Simulation summary

DFT-r2SCAN gives an O atom (bonded to 1 In, 1 Ga and 2 Zn; 2.54 Å from the defect) at an O vacancy holding one H (charge -1; as H on metal; the missing O was bonded to 1 Ga and 3 Zn; nearest metals Ga at 1.6 Å, Zn at 1.6 Å, Ga at 2.0 Å, Ga at 3.2 Å and Ga at 3.3 Å) in amorphous In-Ga-Zn oxide (In:Ga:Zn = 1:3:2) (remark: not checked against measurements; a learned potential made the glass; it may ionize in a larger cell; metals trap two of the electrons, and in HSE06 such forms are almost never as stable as charge +1; without the cell's charged background, about 0.2 eV higher per unit of positive charge; with the core hole its sign may differ) an initial-state O 1s binding-energy shift (relative to its element's mean in the defect-free film) of -0.03 eV and an initial-state O 1s binding-energy shift (relative to the same atom without the defect) of 0.11 eV. DFT-r2SCAN predicts that an O atom (bonded to 1 In, 1 Ga and 1 Zn; 2.69 Å from the defect) at interstitial H (charge -1; as a hydroxyl; nearest metals Ga at 2.4 Å, In at 2.5 Å, In at 2.6 Å, In at 2.8 Å and Ga at 3.0 Å) in low-density amorphous InGaZnO4 (4.75 g/cm³) (remark: not checked against measurements; a learned potential made the glass; it may ionize in a larger cell; metals trap two of the electrons, and in HSE06 such forms are almost never as stable as charge +1; without the cell's charged background, about 0.2 eV higher per unit of positive charge; with the core hole its sign may differ) has an initial-state O 1s binding-energy shift (relative to its element's mean in the defect-free film) of -0.20 eV and an initial-state O 1s binding-energy shift (relative to the same atom without the defect) of -0.32 eV. DFT-r2SCAN predicts that an O atom (bonded to 1 In and 2 Ga; to 2 In and 2 Ga without the defect; 2.91 Å from the defect) at interstitial H (charge +1; as a hydroxyl; nearest metals Ga at 2.5 Å, Ga at 2.5 Å, In at 2.6 Å, Ga at 2.7 Å and In at 3.1 Å) in amorphous indium gallium zinc oxide with an atomic ratio of In:Ga:Zn = 2:2:1 (remark: not checked against measurements; a learned potential made the glass; without the cell's charged background, about 0.2 eV higher per unit of positive charge; with the core hole its sign may differ) has an initial-state O 1s binding-energy shift (relative to its element's mean in the defect-free film) of -0.37 eV and an initial-state O 1s binding-energy shift (relative to the same atom without the defect) of -0.50 eV. DFT-r2SCAN gives an O atom (bonded to 1 In and 2 Ga; 2.29 Å from the defect) at an O vacancy holding one H (charge -1; as H on metal; the missing O was bonded to 2 In, 1 Ga and 1 Zn; nearest metals Zn at 1.9 Å, Ga at 2.0 Å, In at 2.1 Å, In at 2.4 Å and Ga at 3.4 Å) in amorphous indium gallium zinc oxide with an atomic ratio of In:Ga:Zn = 3:1:2 (remark: not checked against measurements; a learned potential made the glass; it may ionize in a larger cell; metals trap two of the electrons, and in HSE06 such forms are almost never as stable as charge +1; without the cell's charged background, about 0.2 eV higher per unit of positive charge; with the core hole its sign may differ) an initial-state O 1s binding-energy shift (relative to its element's mean in the defect-free film) of 0.58 eV and an initial-state O 1s binding-energy shift (relative to the same atom without the defect) of 0.50 eV. DFT-r2SCAN gives an O atom (bonded to 4 In; 3.26 Å from the defect) at interstitial H (charge +1; as a hydroxyl; nearest metals Ga at 2.4 Å, In at 2.7 Å, Ga at 2.8 Å, In at 2.9 Å and In at 3.1 Å) in amorphous In-Ga-O with In:Ga = 1:1 (remark: not checked against measurements; a learned potential made the glass; includes a lasting rearrangement of the glass; without the cell's charged background, about 0.2 eV higher per unit of positive charge; with the core hole its sign may differ) an initial-state O 1s binding-energy shift (relative to its element's mean in the defect-free film) of 0.20 eV and an initial-state O 1s binding-energy shift (relative to the same atom without the defect) of -0.01 eV. DFT-r2SCAN predicts that an O atom (bonded to 1 In and 2 Ga; 2.78 Å from the defect) at an O vacancy holding two H (charge 0; as two H on metals; the missing O was bonded to 1 In and 2 Ga; nearest metals Ga at 2.1 Å, Ga at 2.4 Å, In at 2.5 Å, Ga at 2.9 Å and Ga at 3.3 Å) in amorphous In-Ga-Zn oxide (In:Ga:Zn = 1:4:1) (remark: not checked against measurements; a learned potential made the glass; with the core hole its sign may differ) has an initial-state O 1s binding-energy shift (relative to its element's mean in the defect-free film) of 0.06 eV and an initial-state O 1s binding-energy shift (relative to the same atom without the defect) of 0.07 eV. DFT-r2SCAN gives an O atom (bonded to 2 Ga and 1 Zn; 3.17 Å from the defect) at interstitial H (charge -1; as a hydroxyl; nearest metals Ga at 2.5 Å, Ga at 2.6 Å, Ga at 2.6 Å, In at 2.7 Å and Ga at 3.4 Å) in amorphous indium gallium zinc oxide with an atomic ratio of In:Ga:Zn = 1:2:1 (remark: not checked against measurements; a learned potential made the glass; metals trap two of the electrons, and in HSE06 such forms are almost never as stable as charge +1; includes a lasting rearrangement of the glass; without the cell's charged background, about 0.2 eV higher per unit of positive charge; with the core hole its sign may differ) an initial-state O 1s binding-energy shift (relative to its element's mean in the defect-free film) of 0.26 eV and an initial-state O 1s binding-energy shift (relative to the same atom without the defect) of 0.19 eV. DFT-r2SCAN predicts that an O atom (bonded to 2 In and 2 Zn; 3.13 Å from the defect) at an O vacancy (charge 0; the missing O was bonded to 2 In and 2 Zn; nearest metals Zn at 1.6 Å, In at 2.0 Å, Zn at 2.1 Å, In at 2.3 Å and Zn at 3.4 Å) in amorphous In-Zn oxide (In:Zn = 1:1) (remark: not checked against measurements; a learned potential made the glass; it may ionize in a larger cell; with the core hole its sign may differ) has an initial-state O 1s binding-energy shift (relative to its element's mean in the defect-free film) of -0.03 eV and an initial-state O 1s binding-energy shift (relative to the same atom without the defect) of -0.02 eV. DFT-r2SCAN predicts that an O atom (bonded to 2 In, 1 Ga and 1 Zn; 3.34 Å from the defect) at an O vacancy holding one H (charge +1; as H on metal; the missing O was bonded to 2 Ga and 1 Zn; nearest metals Ga at 1.9 Å, Zn at 1.9 Å, Ga at 2.4 Å, Ga at 2.4 Å and Ga at 3.4 Å) in amorphous indium gallium zinc oxide with an atomic ratio of In:Ga:Zn = 2:1:1 (remark: not checked against measurements; a learned potential made the glass; without the cell's charged background, about 0.2 eV higher per unit of positive charge; with the core hole its sign may differ) has an initial-state O 1s binding-energy shift (relative to its element's mean in the defect-free film) of 0.30 eV and an initial-state O 1s binding-energy shift (relative to the same atom without the defect) of 0.18 eV. DFT-r2SCAN predicts that an O atom (bonded to 2 In and 2 Zn; 3.18 Å from the defect) at an O vacancy (charge 0; the missing O was bonded to 2 In and 1 Zn; nearest metals Zn at 1.6 Å, In at 1.9 Å, In at 2.3 Å, Zn at 2.7 Å and Zn at 3.1 Å) in amorphous In-Zn-O with In:Zn = 1:3 (remark: not checked against measurements; a learned potential made the glass; it may ionize in a larger cell; with the core hole its sign may differ) has an initial-state O 1s binding-energy shift (relative to its element's mean in the defect-free film) of 0.12 eV and an initial-state O 1s binding-energy shift (relative to the same atom without the defect) of 0.00 eV. DFT-r2SCAN predicts that an O atom (bonded to 4 Zn; 2.93 Å from the defect) at an O vacancy holding one H (charge -1; as H on metal; the missing O was bonded to 1 Ga and 2 Zn; nearest metals Ga at 1.5 Å, Zn at 1.7 Å, Zn at 1.8 Å, Zn at 2.7 Å and Ga at 3.3 Å) in amorphous indium gallium zinc oxide with an atomic ratio of In:Ga:Zn = 1:3:6 (remark: not checked against measurements; a learned potential made the glass; metals trap two of the electrons, and in HSE06 such forms are almost never as stable as charge +1; without the cell's charged background, about 0.2 eV higher per unit of positive charge; with the core hole its sign may differ) has an initial-state O 1s binding-energy shift (relative to its element's mean in the defect-free film) of -0.21 eV and an initial-state O 1s binding-energy shift (relative to the same atom without the defect) of 0.21 eV. DFT-r2SCAN gives an O atom (bonded to 1 In and 3 Zn; 3.96 Å from the defect) at interstitial H (charge +1; as a hydroxyl; nearest metals Zn at 2.4 Å, In at 2.5 Å, Ga at 2.5 Å, Ga at 2.5 Å and Zn at 2.6 Å) in amorphous In-Ga-Zn oxide (In:Ga:Zn = 2:1:2) (remark: not checked against measurements; a learned potential made the glass; without the cell's charged background, about 0.2 eV higher per unit of positive charge; with the core hole its sign may differ) an initial-state O 1s binding-energy shift (relative to its element's mean in the defect-free film) of -0.16 eV and an initial-state O 1s binding-energy shift (relative to the same atom without the defect) of 0.13 eV. DFT-r2SCAN gives an O atom (bonded to 3 In and 1 Zn; 3.11 Å from the defect) at an O vacancy (charge +2; the missing O was bonded to 4 In; nearest metals In at 2.1 Å, In at 2.2 Å, In at 2.4 Å, In at 2.8 Å and In at 3.6 Å) in amorphous In-Zn oxide (In:Zn = 5:1) (remark: not checked against measurements; a learned potential made the glass; without the cell's charged background, about 0.2 eV higher per unit of positive charge; with the core hole its sign may differ) an initial-state O 1s binding-energy shift (relative to its element's mean in the defect-free film) of 0.17 eV and an initial-state O 1s binding-energy shift (relative to the same atom without the defect) of 0.00 eV. DFT-r2SCAN predicts that an O atom (bonded to 1 Ga and 2 Zn; 3.28 Å from the defect) at an O vacancy holding one H (charge -1; as H on metal; the missing O was bonded to 1 Ga and 3 Zn; nearest metals Zn at 1.4 Å, Zn at 1.9 Å, Zn at 2.0 Å, Ga at 2.3 Å and Zn at 3.3 Å) in amorphous Ga-Zn oxide (Ga:Zn = 1:5) (remark: not checked against measurements; a learned potential made the glass; it may ionize in a larger cell; metals trap two of the electrons, and in HSE06 such forms are almost never as stable as charge +1; without the cell's charged background, about 0.2 eV higher per unit of positive charge; with the core hole its sign may differ) has an initial-state O 1s binding-energy shift (relative to its element's mean in the defect-free film) of -0.41 eV and an initial-state O 1s binding-energy shift (relative to the same atom without the defect) of 0.03 eV. DFT-r2SCAN gives an O atom (bonded to 3 In and 1 Ga; 2.98 Å from the defect) at an O vacancy (charge +2; the missing O was bonded to 3 In and 1 Ga; nearest metals In at 2.2 Å, In at 2.4 Å, Ga at 2.6 Å, In at 2.8 Å and In at 3.8 Å) in amorphous indium gallium zinc oxide with an atomic ratio of In:Ga:Zn = 4:1:1 (remark: not checked against measurements; a learned potential made the glass; without the cell's charged background, about 0.2 eV higher per unit of positive charge; with the core hole its sign may differ) an initial-state O 1s binding-energy shift (relative to its element's mean in the defect-free film) of 0.53 eV and an initial-state O 1s binding-energy shift (relative to the same atom without the defect) of -0.07 eV. DFT-r2SCAN gives an O atom (bonded to 3 Ga; 2.59 Å from the defect) at an O vacancy holding two H (charge 0; as two H on metals; the missing O was bonded to 3 Ga; nearest metals Ga at 1.6 Å, Ga at 1.8 Å, Ga at 2.7 Å, Ga at 2.8 Å and Ga at 3.4 Å) in Ga2O3 in the amorphous phase (remark: not checked against measurements; a learned potential made the glass; with the core hole its sign may differ) an initial-state O 1s binding-energy shift (relative to its element's mean in the defect-free film) of -0.19 eV and an initial-state O 1s binding-energy shift (relative to the same atom without the defect) of -0.21 eV.